With DFT-HSE06, we obtain for S4 Si1 Sn1 in I4̄ (remark: doubtful: it includes the strain energy of another functional's geometry) a mixing energy relative to SnS₂ and SiS₂ in the I4̄2d structure of -14.39 meV per atom.

Calculations on S8 Si3 Sn1 in C2 with DFT-PBE yield a mixing energy relative to SnS₂ and SiS₂ in the I4̄2d structure of -4.752 meV per atom.